Computed values

According to r²SCAN+rVV10, SnPBr [P3m1] (at 2 GPa) has a ΔV/V of -6.107 %.

At the r²SCAN+D3(BJ) level, HfCl3 [No. 193] (at 1 gigapascals) shows a ΔV/V of -5.231 %.